* Li atom occupying an Ir site in amorphous Ir45Ta55, mean value over the sites sampled: RPBE on r2SCAN geometries (remark: not checked against measurements; a learned potential made the glass; only 2 sites gave a value; sites were chosen for an easy hop of the host's atom) energy gained on bringing an Ir vacancy from far away to a neighbouring site -0.22 eV